Q: What does LAK on r²SCAN geometries give for an O atom (bonded to 1 In and 2 Ga; 3.53 Å from the defect) at an O vacancy holding one H (charge +1; as H on metal; the missing O was bonded to 1 In and 2 Ga; nearest metals Ga at 1.9 Å, In at 2.2 Å, Ga at 2.3 Å, Ga at 3.1 Å and Ga at 3.7 Å) in amorphous indium-gallium oxide (1:2 In:Ga) (remark: such values missed their lab check; a learned potential made the glass)?
A: The C_Q(¹⁷O) is 5.32 MHz.